Computed values

Task: estimate the r2SCAN meta-GGA result for the Ag_{Rh} defect (site 2 of 3) in IrRh₅Pt₄ (space group P4/mmm) (10% Ag).
Answer: lattice constant a 2.736 Å, lattice constant c 19.48 Å, mean distance from the doped site to its 12 nearest neighbours 2.780 Å and change in volume per atom 1.054 %

Q: What does r2SCAN meta-GGA give for Ru (space group R-3m)?
A: The density of states within about 0.4 eV of the Fermi level is 0.861 states/eV per atom.

Task: estimate the r2SCAN+SOC result for the Ge_{Si} defect (9-fold site) in BaRh₆Si₄ (space group P-6m2) (1 in 12).
Answer: density of states within about 0.4 eV of the Fermi level 0.347 states/eV per atom

Q: What does GGA-PBEsol give for a neutral Ni-on-Al antisite (4-fold site) in NiZn2Al6 (space group P31m) (27-atom cell, from the pure elements)?
A: The formation energy is -0.17 eV.